{"compound": "low-density amorphous InGaZnO4 (4.75 g/cm³)", "system": "O atom (bonded to 1 In, 1 Ga and 1 Zn; 3.06 Å from the defect) at an O vacancy (charge 0; the missing O was bonded to 2 In and 1 Ga; nearest metals In at 1.7 Å, Ga at 1.7 Å, In at 1.8 Å, Zn at 3.4 Å and In at 3.8 Å)", "method": "HSE06 on r2SCAN geometries", "remark": "such values missed their lab check; a learned potential made the glass; the sign means little, as η is near 1", "quadrupole coupling C_Q of ¹⁷O [MHz]": -5.07}